crystal & space group & system & theory & result \\
\hline
In3Ga2Al5Sb8As2 & P1 & - & DFT (r2SCAN) & modulus of rigidity (G) 31 GPa; modulus of elasticity in tension 79 GPa \\
CaO & P6$_3$/mmc & temperature: 300, grain: 20, mass of: O, mass: 24.0 & Boltzmann equation in r²SCAN, with O's mass set to 24 & average lattice thermal conductivity at 300 K (BTE, r2SCAN) with the atomic mass of one element changed 44.97 W m⁻¹ K⁻¹; largest principal value of the r2SCAN BTE lattice thermal conductivity tensor at 300 K with the mass of one element artificially altered 66.77 W m⁻¹ K⁻¹; lattice thermal conductivity along the least conductive direction at 300 K (BTE, r2SCAN, one element's atomic mass modified) 34.08 W m⁻¹ K⁻¹; κ$_{lat}$ anisotropy ratio (max/min) at 300 K from the r2SCAN phonon BTE with mass substitution on a single element 1.96; direction-averaged κ$_L$ at 300 K without isotope scattering (r2SCAN phonon BTE, modified atomic mass for one element) 46.26 W m⁻¹ K⁻¹; average phonon linewidth-to-frequency ratio at 300 K from the r2SCAN Boltzmann transport equation with the mass of one element modified 0.84 % \\
NF$_3$ & I23 & - & r²SCAN+rVV10 & net spin moment 0.00 μ_B/atom \\
Mg$_2$Sc$_3$SbS$_8$ & R$\bar{3}$m & start: r²SCAN, carriers: holes & G0W0 from r²SCAN, with spin-orbit coupling where it matters, averaged at 300 K, over all directions & average hole effective mass (G0W0) 0.69 m₀ \\
Pt3Cu2In3 & Cmcm & - & DFT (r2SCAN) & rms group velocity of electrons at the Fermi energy 8.44 10⁵ m/s; plasma frequency for light polarized along a 6.00 eV; b-axis plasma energy ħω_p 6.12 eV; ω$_p$ (E ∥ c) 4.71 eV \\
CuHg$_2$AlTe$_4$ & Pmn2$_1$ & - & DFT (r2SCAN) & V/N 31.2 Å³ per atom \\
Cu$_2$MgGeTe$_4$ & I$\bar{4}$2m & - & DFT (r2SCAN) & modulus of rigidity (G) 22 GPa; modulus of elasticity in tension 57 GPa \\
hexagonal VB$_2$ & - & spin-orbit: if heavy & phonons alone in r²SCAN, at 300 K & phonon-limited electrical resistivity at 300 K (r2SCAN, including any spin-orbit correction) 8.04 μΩ·cm; electron mean free path λ at 300 K (r2SCAN, with any SOC correction) 9.6 nm \\
CdAs & Pbca & temperature: 300, bands: hse06, carriers: holes, doping: 19 & r²SCAN's bands fitted to HSE06's (with spin-orbit coupling) & E$_g$ used (HSE06+SOC) 0.64 eV \\
K$_2$Na$_2$Ta$_3$WO$_{12}$ & R3m & - & DFT (r2SCAN) & crystallographic density D$_x$ 7.02 g cm⁻³; ΔE vs. competing phases 25 meV atom⁻¹; E$_{coh}$ per atom 6.23 eV atom⁻¹; electronic DOS g(E$_F$) 0.18 per eV per atom \\
Hf$_2$VB$_6$ & P6/mmm & - & r²SCAN+rVV10, with independent particles & extinction coefficient κ of the film at a wavelength of 248 nm 1.97; film n at 248 nm 2.34 \\
Sr$_3$Mg$_3$Pt$_5$TiO$_{18}$ & C2 & temperature: 300 & DFT (r2SCAN) & lattice thermal conductivity along the most conductive direction at 300 K (BTE, r2SCAN) 10.49 W m⁻¹ K⁻¹; direction-averaged phonon thermal conductivity of the isotopically pure crystal at 300 K from the Boltzmann transport equation with r2SCAN 7.89 W m⁻¹ K⁻¹; relative weight of four-phonon processes in the scattering of heat-conducting phonons at 300 K (r2SCAN Boltzmann transport) 5.2 %; phonon mean free path at 50% cumulative lattice thermal conductivity at 300 K (BTE, r2SCAN) 40.4 nm; r2SCAN phonon thermal conductivity in the a direction at 300 K from Boltzmann transport theory 10.48 W m⁻¹ K⁻¹; b-axis lattice thermal conductivity at 300 K from the Boltzmann transport equation with r2SCAN 10.08 W m⁻¹ K⁻¹ \\
YSi$_8$O & P$\bar{3}$m1 & temperature: 300 & Boltzmann equation in PET-MAD, on a structure that the potential relaxed and DFT didn't & coherence (tunnelling) conductivity normalised to total κ$_L$ at 300 K (BTE, MLIP force constants) 0.82 %; Γ$_{4ph}$/Γ$_{total}$ of heat-carrying modes (300 K, BTE, ML potential) 6.1 %; phonon mean-free-path at a normalised accumulated thermal conductivity of 0.5 at 300 K (Peierls–Boltzmann equation, ML interatomic potential) 63.5 nm; κ$_{lat}$ (a axis, 300 K, MLIP-BTE) 36.78 W m⁻¹ K⁻¹; MLIP-based phonon thermal conductivity in the b direction at 300 K from Boltzmann transport theory 36.78 W m⁻¹ K⁻¹; κ$_{ph}$ ∥ c (300 K, BTE, ML potential) 12.83 W m⁻¹ K⁻¹ \\
K14TlY10Sc5S30 & C2 & - & DFT (r2SCAN) & V/N 24.9 Å³ per atom \\
CsIn$_2$SbAs & Pmmn & - & DFT-PBEsol & formation energy -0.29 eV atom⁻¹ \\
K$_2$SrTe & I4/mmm & - & r²SCAN+rVV10 & incompressibility 7 GPa \\